Calculated properties

| formula | symmetry | functional | E_f [eV per atom] |
|---|---|---|---|
| LiNaSi4N6 | Cm | GGA-PBEsol | -1.23 |
| AlGaAs2 | Pmn21 | PBEsol+D3(BJ) | -0.31 |